First-principles data

At the DFT (r2SCAN) level, the (110) surface of Rb2RhCo2S4 (Fmmm) (9.8 Å film) shows an ionization potential (IP) of 3.82 eV.
At the DFT (r2SCAN) level, the (010) surface of GeSi2 (P2_1/m, #11) (7.8 Å slab, dangling bonds saturated with H) shows an ionization potential (IP) of 4.78 eV.
At the DFT-PBEsol level, the (010) surface of BaC2 (C2/c, #15) (4.7 Å thin film) shows an ionization potential (IP) of 4.21 eV.
At the DFT-PBEsol level, the (010) surface of SrBiO2Cl (P2_1/m, #11) (4.2 Å thin film) shows an ionization potential (IP) of 5.83 eV.
At the hybrid DFT (HSE06) level, the (100) surface of SrAg2Te2 (I4/mmm, #139) (4.2 Å thin film) shows an ionization potential (IP) of 4.17 eV.
According to hybrid DFT (HSE06), the (10-10) surface of BaCoO2 (P3121) (16.4 Å film) has an ionization potential (IP) of 3.95 eV.
At the DFT (r2SCAN) level, the (010) surface of Mg2Cd2S3Se (Cm) (8.2 Å film) shows an ionization potential (IP) of 6.38 eV.
According to DFT-PBEsol, the (100) surface of ScGeTaO6 (P42nm) (4.6 Å film) has an ionization potential (IP) of 7.82 eV.
At the DFT-PBEsol level, the (11-20) surface of RbAlPH (P6_3mc, #186) (5.9 Å thin film) shows an ionization potential (IP) of 3.64 eV.
According to r2SCAN+D3(BJ), a sheet of ZrTeS4 has an ionization potential (IP) of 6.20 eV.
At the DFT-PBEsol level, the (100) surface of KTlS (P2_1/m, #11) (11.1 Å thin film) shows an ionization potential (IP) of 3.40 eV.
According to rev-vdW-DF2, a nanosheet of ordered Sn0.5Ge0.5S0.5Se0.5 (P2_1/m, #11) (number of layers: 1) has an ionization potential (IP) of 4.95 eV.
At the SCAN+rVV10 level, the (101) surface of Ag2TeI4 (I4/m, #87) (11.0 Å thin film) shows an ionization potential (IP) of 5.70 eV.
At the HSE06+D3 level, a nanosheet of GaCl (C2/m, #12) (2 monolayers) shows an ionization potential (IP) of 5.10 eV.
At the DFT-PBEsol level, the (100) surface of Na2TlPS4 (I-42m, #121) (10.6 Å thin film) shows an ionization potential (IP) of 5.50 eV.
At the AM05 level, the (101) surface of Ruddlesden-Popper Sr3Fe2O6 (3.7 Å thin film) (remark: not the ground state) shows an ionization potential (IP) of 3.66 eV.